Q: What does DFT (PBEsol) give for Mo2IrB2 (P4/mbm) (wavelength: 633, thickness: 10)?
A: The chroma is 2, the solar absorptivity of a planar surface is 41 %, the luminous transmittance in daylight (10 nm film) is 14 %, the photon-energy span of the hyperbolic band is 0.00 eV, the polarization-dependent reflectance difference (633 nm) is 13 points and the volume-normalized absorption cross-section of a small spherical particle in water, averaged over λ = 400–700 nm is 7.8 μm² per μm³.

Q: What does DFT (PBE) give for BaMg2Pt2 (I4/mmm) (wavelength: 633, thickness: 10)?
A: The chroma is 2, the solar absorptivity of a planar surface is 43 %, the VLT of a 10 nm film is 33 % and the photon-energy span of the hyperbolic band is 0.00 eV.

Q: What does DFT (PBEsol) give for AlPdMg₂ (P6₃/mmc) (wavelength: 532, thickness: 10)?
A: The chroma is 8, the solar absorptivity of a planar surface is 34 %, the luminous transmittance in daylight (10 nm film) is 27 %, the photon-energy span of the hyperbolic band is 0.39 eV and the polarization-dependent reflectance difference (532 nm) is 10 points.

Task: estimate the r²SCAN+rVV10 result for ZrSnTe (P4/nmm) (wavelength: 633, thickness: 10).
Answer: chroma 1, solar absorptivity of a planar surface 52 %, luminous transmittance in daylight (10 nm film) 22 %, photon-energy span of the hyperbolic band 0.40 eV and polarization-dependent reflectance difference (633 nm) 3 points

Q: What does r²SCAN+rVV10 give for CaTl5PbH (P4/nmm) (wavelength: 633, thickness: 10)?
A: The chroma is 2, the solar absorptivity of a planar surface is 23 %, the VLT of a 10 nm film is 25 % and the photon-energy span of the hyperbolic band is 0.02 eV.

Task: estimate the DFT (PBEsol) result for SrIn4 (I4/m) (wavelength: 633, thickness: 10).
Answer: chroma 2, solar absorptivity of a planar surface 23 %, VLT of a 10 nm film 15 % and photon-energy span of the hyperbolic band 0.00 eV

Task: estimate the r2SCAN meta-GGA result for Ru₆Sc₂C (Fm3̄m) (wavelength: 633, thickness: 10).
Answer: chroma 17, solar absorptivity of a planar surface 34 %, luminous transmittance in daylight (10 nm film) 18 %, photon-energy span of the hyperbolic band 0.00 eV, polarization-dependent reflectance difference (633 nm) 0 points and volume-normalized absorption cross-section of a small spherical particle in water, averaged over λ = 400–700 nm 13.2 μm² per μm³

Task: estimate the DFT (PBEsol) result for NiTiMg₂H₄ (P4/mmm) (wavelength: 1064, thickness: 10).
Answer: chroma 7, solar absorptivity of a planar surface 42 %, luminous transmittance in daylight (10 nm film) 35 %, photon-energy span of the hyperbolic band 0.00 eV and polarization-dependent reflectance difference (1064 nm) 4 points

Q: What does DFT (PBE) give for InAuMg (F4̄3m) (wavelength: 633, thickness: 10)?
A: The chroma is 24, the solar absorptivity of a planar surface is 24 %, the VLT of a 10 nm film is 50 % and the photon-energy span of the hyperbolic band is 0.00 eV.

Task: estimate the DFT (PBEsol) result for ThCaB₄C₄ (P4/m) (wavelength: 532, thickness: 10).
Answer: chroma 2, solar absorptivity of a planar surface 60 %, luminous transmittance in daylight (10 nm film) 57 %, photon-energy span of the hyperbolic band 0.00 eV and polarization-dependent reflectance difference (532 nm) 12 points

Task: estimate the r2SCAN meta-GGA result for PdV₄Nb₃ (Im3̄m) (wavelength: 633, thickness: 10).
Answer: chroma 7, solar absorptivity of a planar surface 30 %, luminous transmittance in daylight (10 nm film) 16 %, photon-energy span of the hyperbolic band 0.00 eV, polarization-dependent reflectance difference (633 nm) 0 points and volume-normalized absorption cross-section of a small spherical particle in water, averaged over λ = 400–700 nm 11.6 μm² per μm³

Q: What does r²SCAN+D4 give for AcGeTe4 (Pmn21) (wavelength: 633, thickness: 10)?
A: The chroma is 5, the solar absorptivity of a planar surface is 52 %, the VLT of a 10 nm film is 43 % and the photon-energy span of the hyperbolic band is 1.28 eV.

Q: What does DFT (PBEsol) give for Pd₃Lu₂Li (P4/mmm) (wavelength: 633, thickness: 10)?
A: The chroma is 9, the solar absorptivity of a planar surface is 38 %, the luminous transmittance in daylight (10 nm film) is 41 %, the photon-energy span of the hyperbolic band is 0.00 eV, the polarization-dependent reflectance difference (633 nm) is 11 points and the volume-normalized absorption cross-section of a small spherical particle in water, averaged over λ = 400–700 nm is 27.9 μm² per μm³.

Task: estimate the r2SCAN meta-GGA result for RhOs₂ (Cmcm) (wavelength: 633, thickness: 10).
Answer: chroma 1, solar absorptivity of a planar surface 30 %, VLT of a 10 nm film 9 % and photon-energy span of the hyperbolic band 0.00 eV

Task: estimate the r2SCAN meta-GGA result for CdAc₂H₂ (I4/mmm) (wavelength: 633, thickness: 10).
Answer: chroma 3, solar absorptivity of a planar surface 50 %, VLT of a 10 nm film 27 % and photon-energy span of the hyperbolic band 0.00 eV

Task: estimate the DFT (PBEsol) result for In₆MgCa (Fm3̄m) (wavelength: 532, thickness: 10).
Answer: chroma 3, solar absorptivity of a planar surface 13 %, luminous transmittance in daylight (10 nm film) 22 %, photon-energy span of the hyperbolic band 0.00 eV and polarization-dependent reflectance difference (532 nm) 0 points